Within PBEsol with a finer k-mesh on r²SCAN+rVV10 geometries, a ferroelectric Pca2_1 Hf0.5Zr0.5O2(001) film sandwiched between Ta-terminated TaC(111) electrodes under short-circuit conditions (8 cation monolayers, chemically ordered, rocksalt TaC epitaxially strained to the ferroelectric, atomically sharp interfaces, monodomain, P referenced to the Fm-3m fluorite phase) (remark: the same calculation in r2SCAN+rVV10 missed its lab check; includes any change in the interface's bonding) is found to have an n-type Schottky barrier for P away from the electrode relative to P toward it of -0.53 eV.
an O vacancy with added H near the interface of La-doped HfO2/SiO2 on Si(001) (0.2 Å into the amorphous HfO2 from interface 2, the first interface of SiO2 with HfO2) was studied in r2SCAN (remark: one site in one model; shallow levels aren't counted; the passivant doesn't stay bonded at the defect; includes a wider rearrangement of the stack; its depth differs with its charge), where its stable charge state at the Si VBM equals 3 e and its q(E_F = E_C), Si equals 1 e.
The reaction O-TaCl4* + H2O → O-TaCl3(OH)* + HCl (co-reactant's ligand exchange; following O-H* + TaCl5 → O-TaCl4* + HCl; the grafted Ta is bonded to one O and one OH of the surface) on OH-covered a-InGaZnO4 with 6.9 OH nm⁻² (lateral cell area of 1.16 nm²) was studied in rev-vdW-DF2//r²SCAN+rVV10 (remark: not checked against measurements; one patch of a glass that a learned potential made; other bonds change too), where its binding energy before reaction (negative if bound) equals -0.95 eV.
the loss of one H atom from adsorbed CH2NH2 to the Co/Si-terminated CoSi2(110) surface, leaving CHNH2* and H* was studied in RPBE//rev-vdW-DF2 (remark: not checked against measurements), where its reaction energy with each species adsorbed separately equals 0.37 eV.
BF3 adsorbed on the Ru(0001)(2×2)-O surface with O in hcp hollows at 1/4 ML (molecularly adsorbed at 0.99 per nm²) was studied in r²SCAN+rVV10, where its length of the shortest adsorbate-to-surface F-Ru bond equals 2.27 Å, its length of the shortest adsorbate-to-surface B-O bond equals 1.54 Å and its largest change in B–F bond distance upon adsorption equals 0.170 Å.
Within r²SCAN+rVV10, a single Na atom on unsupported monolayer hexagonal BN with a one-ring, six-atom pore (at the relaxed adatom position) (remark: this method missed its lab check) is found to have an absolute out-of-plane displacement from the sheet mid-plane of 0.00 Å.
Within TASK, near-interface V_O in a SiO2/Si3N4 stack (5.1 Å from interface 1 in a-SiO2, coordinated by 2 Si) (remark: one site in one model; includes a wider rearrangement of the stack; not converged with the cell's size; the same calculation in HSE06 missed its lab check) is found to have a (+2/0) charge transition level above the a-Si3N4 VBM of 0.71 eV.
SiC (P63mc, No. 186) (polytype 4H, shear plane (11-22), shear direction [11-2-3], other σ_ij = 0) was studied in PBEsol (remark: not checked against measurements), where its shear strain (engineering) at peak stress equals 29.8 %.
Within r2SCAN, an O atom (bonded to 1 In, 1 Ga and 1 Zn; 2.18 Å from the defect) at interstitial H (charge +1; as a hydroxyl; nearest metals Zn at 2.5 Å, Zn at 2.5 Å, Zn at 2.5 Å, In at 2.6 Å and Zn at 3.1 Å) in a-In–Ga–Zn–O with cation ratio In:Ga:Zn = 1:3:6 (remark: not checked against measurements; a learned potential made the glass; without the cell's charged background, about 0.2 eV higher per unit of positive charge; with the core hole its sign may differ) is found to have an initial-state O 1s core-level binding energy shift relative to the O average in the defect-free film of -0.23 eV and an initial-state chemical shift of the O 1s XPS binding energy from the same atom's defect-free value of 0.22 eV.
La-doped antipolar orthorhombic Pbca Hf0.5Zr0.5O2 with 6.25% La on the cation sites and 1.56% charge-compensating O vacancies on the O sites (polar-phase (111) in-plane lattice, ε_∥ = -3%, this phase in its lowest-energy epitaxial orientation, single quasirandom Hf15Zr15La2O63 supercell) was studied in r²SCAN+rVV10, where its cell volume normalized per cation site equals 32.76 Å3 and its (σ_xx + σ_yy)/2 with z along the plane normal, tensile positive equals -12.8 GPa.
Within rev-vdW-DF2//r²SCAN+rVV10, the reaction Ge (second layer) + Si (top layer) → Ge (top layer) + Si (second layer) (direct exchange between the top two layers; the two bonded atoms swap places directly, with no adatom or vacancy to help) on clean Si(001)-2×1 at an in-plane strain of −3.0% (lateral cell area of 2.22 nm²) (remark: not checked against measurements; a bare dimer is flat rather than buckled in some state) is found to have a ΔE_rxn of -0.41 eV.
Within r²SCAN-D4//ωB97X-D3(BJ), the splitting of a free SiClBr3 molecule into neutral SiClBr2 and Br fragments (remark: not checked against measurements) is found to have an energy required to break the bond at T = 0 K of 3.70 eV.